Q: What does DFT (PBEsol) give for CsO8RbSe2Sr (R3m) (remark: doubtful: the cell and its end members may not have kept one structure)?
A: The enthalpy of mixing ΔH_mix from the R-3m end members Rb2SrSe2O8 and Cs2SrSe2O8 is 3.253 meV atom⁻¹.